We ran PET-OMat-S (machine-learned potential) on Ir4Ni5 (space group I4/mmm) and found that its atomic volume is 12.6 A^3/atom.
When neutral V$_{Y}$ in LaYAuSi$_3$ (lanthanum yttrium gold silicide) (space group Fmmm) (periodic cell with 24 atoms) is calculated with r2SCAN+SOC, the DOS within ~0.4 eV of E$_F$ is 0.357 states/eV per atom.
We ran HSE12 on the (11$\bar{2}$0) surface plane of CeTi$_2$O$_6$ (cerium titanium oxide) (space group P$\bar{3}$1m) (5.1 Å thick) (remark: doubtful: it includes the strain energy of another functional's geometry) and found that its E$_{surf}$ is 0.91 J/m^2.
We ran DFT (PBEsol) on the (110) surface of Ti3Ru (space group P4/mmm) (8.6 Å film) and found that its E$_{surf}$ is 2.09 J/m^2.
When NaBa$_2$Ta$_3$O$_9$ (sodium barium tantalum oxide) (space group P$\bar{3}$m1) is calculated with TASK, the DOS within ~0.4 eV of E$_F$ is 0.191 states/eV per atom.
We ran DFT (r2SCAN) on a Pd substitutional on Pt in tetragonal Ca2PtNiN (space group P4/mmm) (on 1 of 6 sublattice sites) and found that its substitution energy E$_{sub}$ is 0.50 eV.
When a film, in (100) orientation, of Ca-Au-Ga-Al compound CaAu$_2$GaAl (thickness t ≈ 8 Å) is calculated with MS-B86bl, the work function φ is 3.82 eV.
We ran SG4 on Ge$_{Sb}$ (7-fold site) in Ba$_2$SrSn$_2$Sb$_4$ (barium strontium tin antimonide) (space group C2/m) (1 in every 16 substituted) and found that its DOS within ~0.4 eV of E$_F$ is 0.292 states/eV per atom.
We ran DFT (r2SCAN) on a Cd substitutional on Al in orthorhombic Mo5RuAgAl (space group Pmm2) (on 1 of 4 sublattice sites) and found that its unit cell dimension a is 4.945 Å, its lattice constant b is 4.988 Å, its length of lattice vector c is 4.992 Å, its ⟨d$_{NN}$⟩ (dopant site, 12-fold coordination) is 2.816 Å and its change in average atomic volume is 0.814 %.
We ran DFT (r2SCAN) on the (100) surface of W2B3 (space group Imm2) (4.5 Å film) and found that its work function φ is 5.01 eV.
When the (110) surface of TaNO (space group I41md) (9.7 Å film) is calculated with hybrid DFT (HSE06), the average distance from each atom to its closest neighbor is 1.902 Å, the extent of the slab's atomic coordinates along the surface normal is 8.665 Å and the shortest interatomic distance d$_{min}$ is 1.846 Å.
We ran DFT (r2SCAN) on Bi substituting for Sn (site 1 of 3) in Ba2Ir3AgSn4 (space group C222) (1 in 12) and found that its substitution energy E$_{sub}$ is 0.46 eV.